Computed values

Task: estimate the rev-vdW-DF2 result for SiCl2SiCl3 adsorbed on the (131) surface of C54-phase TiSi2 with mixed Si/Ti termination (lattice parameters a < b < c) (remark: some starts fell apart, so it may be short-lived).
Answer: smallest bond length between Si of the adsorbate and Ti of the surface 2.50 angstrom, smallest bond length between Cl of the adsorbate and Ti of the surface 2.39 angstrom, d_max(Cl-Si) within the adsorbate 2.44 angstrom and adsorbate Si–Si bond length 2.41 angstrom